First-principles data

rev-vdW-DF2//r2SCAN+rVV10 predicts that the reaction Zr* + 4 F* + 2 CH3COOH(g) → ZrF2(CH3COO)2(g) + 2 HF(g) at the added Zr atom (originally bonded to 6 F) on β-ZrF4(100) with one added ZrF4 unit (1.54 nm² cell) (remark: r2SCAN+rVV10 missed its lab check on which materials etch) has an overall ΔE per removed atom of 1.65 eV.